Simulation summary

r2SCAN predicts that YSbSe₃ in No. 62 has a heat of formation of -1.20 eV per atom.